Within r²SCAN with HSE06 band edges, antisite neodymium on the lithium sublattice in Mo$_4$Nd$_2$TlLiO$_{16}$ (C2/c, no. 15) (remark: further charges may be stable) is found to have a unpaired electrons outside 4f shells (charge 0) of 2.

Gd on Ga's site in Ga2SiS (I-42d) was studied in r²SCAN with HSE06 band edges, where its unpaired electrons outside 4f shells (charge +1) equals 1.